Computed values

| Crystal | Space group | Case | Method | Result | experiment |
|---|---|---|---|---|---|
| FeCr2Br6 | Cc | - | r2SCAN+U+rVV10 | mass per unit volume 4.54 g/cm³ | - |
| CmPdAl | P-62m | - | r²SCAN | mass per unit volume 10.30 g/cm³; signed distance to the hull of all other phases (positive above) -34 meV per atom; cohesive energy 4.63 eV per atom; electronic density of states at the Fermi level N(E_F) 0.52 per eV per atom | - |
| LiSc2TaN4 | I4/mmm | no spin | r²SCAN | mass per unit volume 6.48 g/cm³; cohesive energy 6.30 eV per atom; electronic density of states at the Fermi level N(E_F) 0.01 per eV per atom | - |
| CaLuScO4 | Pmc21 | - | r²SCAN | mass per unit volume 6.16 g/cm³; signed distance to the hull of all other phases (positive above) 28 meV per atom; cohesive energy 6.77 eV per atom | - |
| RaTe | P63/mmc | - | r2SCAN+rVV10 | mass per unit volume 5.10 g/cm³; cohesive energy 3.89 eV per atom | - |
| HfTi2Ni9 | R-3m | - | r²SCAN | mass per unit volume 9.41 g/cm³; signed distance to the hull of all other phases (positive above) 11 meV per atom; cohesive energy 5.27 eV per atom; electronic density of states at the Fermi level N(E_F) 0.18 per eV per atom | - |
| Cs2CaScI6 | P-6m2 | - | r2SCAN+rVV10 | mass per unit volume 4.36 g/cm³; cohesive energy 3.34 eV per atom | - |
| Tl3(CO3)Cl | Cm | - | GGA-PBEsol | mass per unit volume 7.03 g/cm³ | - |
| GdIr3 | Pm-3m | - | r²SCAN | mass per unit volume 18.35 g/cm³; signed distance to the hull of all other phases (positive above) 266 meV per atom; cohesive energy 6.70 eV per atom; electronic density of states at the Fermi level N(E_F) 0.97 per eV per atom | - |
| La2ZnSi3 | P6/mmm | - | r²SCAN | mass per unit volume 5.40 g/cm³; signed distance to the hull of all other phases (positive above) -4 meV per atom; cohesive energy 4.65 eV per atom; electronic density of states at the Fermi level N(E_F) 0.27 per eV per atom | - |
| AcMnPO | P4/nmm | - | r²SCAN | mass per unit volume 6.96 g/cm³; cohesive energy 5.45 eV per atom | - |
| UAsP | P4/nmm | - | r²SCAN | mass per unit volume 9.22 g/cm³; signed distance to the hull of all other phases (positive above) -44 meV per atom; cohesive energy 4.87 eV per atom; electronic density of states at the Fermi level N(E_F) 0.38 per eV per atom | - |
| Cu2ZnSiTe4 | I-4 | - | r2SCAN+rVV10 | mass per unit volume 5.80 g/cm³; signed distance to the hull of all other phases (positive above) 6 meV per atom; cohesive energy 3.31 eV per atom | Cu2ZnSiTe4 (stannite, I-42m): density 5.77 g/cm³ (300 K, X-ray) |
| TaNi2Os | Pmmn | - | r²SCAN | mass per unit volume 15.55 g/cm³; cohesive energy 6.59 eV per atom; electronic density of states at the Fermi level N(E_F) 0.86 per eV per atom | - |
| CuMn(CO3)2 | P-1 | - | r2SCAN+U | mass per unit volume 4.02 g/cm³; signed distance to the hull of all other phases (positive above) 2 meV per atom | - |
| γ-FeO(OH) | Cmc21 | - | r2SCAN+rVV10 | mass per unit volume 4.05 g/cm³; signed distance to the hull of all other phases (positive above) 38 meV per atom; cohesive energy 4.69 eV per atom | density 3.96 g/cm³ (lepidocrocite, γ, calculated from X-ray cell) |
| NaZnH3 | Pbcm | - | r²SCAN | mass per unit volume 2.66 g/cm³; signed distance to the hull of all other phases (positive above) 24 meV per atom; cohesive energy 2.05 eV per atom | - |
| PdPtAu | P4/nmm | - | r²SCAN | mass per unit volume 17.36 g/cm³; signed distance to the hull of all other phases (positive above) 17 meV per atom; cohesive energy 4.44 eV per atom; electronic density of states at the Fermi level N(E_F) 0.84 per eV per atom | - |
| HfIr2B2 | Cc | - | r²SCAN | mass per unit volume 16.22 g/cm³; signed distance to the hull of all other phases (positive above) 37 meV per atom; cohesive energy 7.35 eV per atom | - |
| La2MnInO6 | P21/c | - | r2SCAN+U+rVV10 | mass per unit volume 6.86 g/cm³; signed distance to the hull of all other phases (positive above) 11 meV per atom | - |
| VO2 | Imma | no spin | r²SCAN | mass per unit volume 4.53 g/cm³; cohesive energy 5.97 eV per atom; electronic density of states at the Fermi level N(E_F) 0.442 per eV per atom | VO2 (P21/c): cohesive energy 5.96 eV per atom (heats of formation); VO2 (monoclinic, P21/c): density 4.65 g/cm³ (X-ray density) |
| RbBe2F5 | P321 | - | r2SCAN+rVV10 | mass per unit volume 2.99 g/cm³; signed distance to the hull of all other phases (positive above) 5 meV per atom; cohesive energy 5.09 eV per atom | - |
| Mg3Fe2O4(OH)4 | P-3m1 | - | r2SCAN+rVV10 | mass per unit volume 3.15 g/cm³; signed distance to the hull of all other phases (positive above) 62 meV per atom; cohesive energy 4.72 eV per atom | - |
| CuSe2O5 (copper diselenite) | C2/c | - | r²SCAN | mass per unit volume 4.39 g/cm³; signed distance to the hull of all other phases (positive above) -16 meV per atom; cohesive energy 3.67 eV per atom | - |
| CsLu2F7 | Cmmm | - | r²SCAN | mass per unit volume 6.00 g/cm³; signed distance to the hull of all other phases (positive above) 0 meV per atom; cohesive energy 5.65 eV per atom | - |
| Ba2InS3Cl | Cmc21 | - | r²SCAN | mass per unit volume 3.92 g/cm³; signed distance to the hull of all other phases (positive above) 60 meV per atom; cohesive energy 4.32 eV per atom | - |
| RbMoI4 | P21/m | - | r2SCAN+rVV10 | mass per unit volume 4.39 g/cm³; signed distance to the hull of all other phases (positive above) 75 meV per atom; cohesive energy 2.86 eV per atom | - |
| half-Heusler TiIrSn | - | - | GGA-PBE | mass per unit volume 9.97 g/cm³; cohesive energy 5.82 eV per atom; electronic density of states at the Fermi level N(E_F) 1.83 per eV per atom | - |
| Cs2GdCl5 | Cmcm | - | r2SCAN+rVV10 | mass per unit volume 3.40 g/cm³; signed distance to the hull of all other phases (positive above) 29 meV per atom; cohesive energy 4.10 eV per atom | - |
| antifluorite K2PtCl6 | Fm-3m | - | r²SCAN | mass per unit volume 3.43 g/cm³; cohesive energy 3.15 eV per atom | density 3.499 g/cm³ (cubic, 297 K) |
| ScZr3Ni12 | P-6m2 | - | r²SCAN | mass per unit volume 8.37 g/cm³; signed distance to the hull of all other phases (positive above) -7 meV per atom; cohesive energy 5.25 eV per atom; electronic density of states at the Fermi level N(E_F) 0.33 per eV per atom | - |
| LuCmO3 | Cmcm | - | r²SCAN | mass per unit volume 11.45 g/cm³; cohesive energy 6.94 eV per atom | - |